Calculated properties

compound & space group & case & theory & remark & result \\
\hline
Mg3ScRu2Ir2Zn4 & Cm & - & PET-OMat-S (machine-learned potential) & - & formation energy -0.27 eV/atom \\
HfNAt & - & P substitutional on N in a sheet, 1 in every 8 substituted & PBEsol & - & substitution energy 3.06 eV \\
In2GaAlAs4 & I-42m & neutral Ga-on-Al antisite, 40-atom cell, from the pure elements & PET-OMAD-S (machine-learned potential) & - & formation energy 0.26 eV \\
tetragonal InGa$_2$Te$_4$ & I$\bar{4}$, #82 & - & MS0 & - & density of states within about 0.4 eV of the Fermi level 0.477 states/eV per atom \\
triclinic Ag$_3$AuCd$_2$O$_8$ & P$\bar{1}$, #2 & - & HSE06 & - & volume 12.5 Å³/atom \\
tetragonal Au$_8$Cu & I4/mmm, #139 & (001) face, film 5.9 angstroms in thickness & PBEsol & - & surface energy 1.29 J/m2 \\
hexagonal Y$_5$Ge$_3$C & P6$_3$/mcm, #193 & As substitutional on Ge, 1 in every 12 substituted & PBEsol & - & density of states within about 0.4 eV of the Fermi level 0.556 states/eV per atom \\
NaLiZnSe2 & C2/m & (110) face, thickness t = 15.2 Å & PBEsol & - & electron affinity 3.28 eV \\
Ta2VFe3 & P63/mmc & (10-10) surface, 4.2 Å film & PBEsol & - & work function 4.40 eV \\
monoclinic Co$_2$Ni$_3$Al$_2$ & C2/m, #12 & (100) face, film 11.2 angstroms in thickness & PBEsol & - & density of states within about 0.2 eV of the Fermi level 1.056 states/eV per atom; spin polarisation near the Fermi level -44.44 %; largest spin moment on one atom 1.538 μB \\
tetragonal K$_2$Li$_3$AgV$_2$O$_8$ & P$\bar{4}$, #81 & - & MACE-MPA-0+D3(BJ) (machine-learned potential) & - & transverse speed of sound in a polycrystal 2.769 km/s; elastic Debye temperature 389.4 K \\
rhombohedral Pt$_3$Cu & R$\bar{3}$m, #166 & (10$\bar{1}$0) face, film 5.5 angstroms in thickness & PBEsol & - & surface energy 2.18 J/m2 \\
AgCuInGaSe4 & I-4 & Hg substituting for In, 1 in 4 & LDA & doubtful: it includes the strain energy of another functional's geometry & substitution energy 1.13 eV \\
rhombohedral BaSrNCl & R3m, #160 & (11$\bar{2}$0) face, film 15.7 angstroms in thickness & optB86b-vdW & - & electron affinity 1.89 eV \\
La2PdSi3 & P6/mmm & Pb substituting for Si, 1 in 12 & optB88-vdW & doubtful: it includes the strain energy of another functional's geometry & substitution energy 1.55 eV \\
ZnSbI & Cmcm & neutral I-on-Zn antisite, 30-atom cell & DD-RSH-CAM & doubtful: the cells may be in different spin or electronic states, so their differences needn't come from the stated change & calculated widest gap near the Fermi level 0.948 eV \\